Simulation summary

LAK on r²SCAN geometries gives a Zn atom (bonded to 4 O; 3.34 Å from the defect) at an O vacancy (charge 0; the missing O was bonded to 3 In and 1 Zn; nearest metals In at 1.5 Å, In at 2.0 Å, Zn at 2.8 Å, In at 2.8 Å and In at 3.3 Å) in low-density amorphous InGaZnO4 (5.24 g/cm³) (remark: such values missed their lab check; a learned potential made the glass) a ⁶⁷Zn quadrupole coupling C_Q (eQV_zz/h) of -22.7 MHz.